We ran r²SCAN on a (0001) slab of Y3PtAg2 (P-3m1, no. 164) and found that its surface energy γ is 1.08 J/m2.

We ran r²SCAN on a (010) slab of ThIr (Cmcm, no. 63) and found that its surface energy γ is 1.11 J/m2.